Calculated properties

| compound | case | functional | remark | result |
|---|---|---|---|---|
| SiCl3OH on Si-terminated tetragonal WSi2(112) | - | detailed balance with unit sticking on r²SCAN+rVV10//rev-vdW-DF2 | the same calculation in rev-vdW-DF2 missed its lab check on binding energies | log₁₀ of the desorption rate coefficient in s⁻¹ at 200 °C 11.1; log₁₀ of the desorption rate coefficient in s⁻¹ at 300 °C 12.1; log₁₀ of the desorption rate coefficient in s⁻¹ at 400 °C 12.7 |
| Mo at the (11-24)[1-100] symmetric tilt grain boundary in hcp Ru | solute in place of Ru, solute density per area 3.1 nm⁻² | r²SCAN + Landauer transport | this method missed its lab check on pure metals' clean boundaries; may not be converged | excess specific resistance relative to the clean boundary 0.004 fΩ m²; Sharvin-corrected specific resistance 0.746 fΩ m²; mean electron reflectance 56.8 %; area-normalised Landauer conductance, G/A 0.7610 ×10¹⁵ S/m² |